Simulation summary

Co2Mn3O8 (Pmn21), at 600 K
functional: r2SCAN+U
frequency below which heat is carried in 100 nm grains (50%): 98 cm-1
frequency below which heat is carried in 100 nm grains (90%): 244 cm-1

tetragonal GaBe2CuTe4 (I-42m), at 300 K
functional: r2SCAN+rVV10
frequency below which heat is carried in 100 nm grains (50%): 65 cm-1
frequency below which heat is carried in 100 nm grains (90%): 120 cm-1

rhombohedral Al3O7P (R3m), at 600 K
functional: r²SCAN
frequency below which heat is carried in 100 nm grains (50%): 125 cm-1
frequency below which heat is carried in 100 nm grains (90%): 434 cm-1

cubic BiRb3O3 (P2_13), at 300 K
functional: r²SCAN
frequency below which heat is carried in 100 nm grains (50%): 23 cm-1
frequency below which heat is carried in 100 nm grains (90%): 73 cm-1

monoclinic PtMnAsO6 (C2/c), at 300 K
functional: r2SCAN+U
frequency below which heat is carried in 100 nm grains (50%): 97 cm-1
frequency below which heat is carried in 100 nm grains (90%): 230 cm-1

tetragonal FeCuYBaO5 (P4mm), at 300 K
functional: r2SCAN+U
frequency below which heat is carried in 100 nm grains (50%): 103 cm-1
frequency below which heat is carried in 100 nm grains (90%): 358 cm-1

Lu2MgS4 (Fd-3m), at 600 K
functional: r²SCAN
frequency below which heat is carried in 100 nm grains (50%): 49 cm-1
frequency below which heat is carried in 100 nm grains (90%): 96 cm-1

hexagonal Li3P (P63/mmc), at 300 K
functional: r²SCAN
frequency below which heat is carried in 100 nm grains (50%): 117 cm-1
frequency below which heat is carried in 100 nm grains (90%): 246 cm-1

AgZnNi2F8 (C2/m), at 600 K
functional: r2SCAN+U
frequency below which heat is carried in 100 nm grains (50%): 79 cm-1
frequency below which heat is carried in 100 nm grains (90%): 220 cm-1

orthorhombic lanthanum(III) selenide (Pnma), at 600 K
functional: r2SCAN+rVV10
frequency below which heat is carried in 100 nm grains (50%): 56 cm-1
frequency below which heat is carried in 100 nm grains (90%): 124 cm-1

monoclinic lead dioxide (C2/m), at 600 K
functional: r²SCAN
frequency below which heat is carried in 100 nm grains (50%): 64 cm-1
frequency below which heat is carried in 100 nm grains (90%): 204 cm-1

KBiW2O8 (C2/c), at 600 K
functional: r²SCAN
frequency below which heat is carried in 100 nm grains (50%): 90 cm-1
frequency below which heat is carried in 100 nm grains (90%): 725 cm-1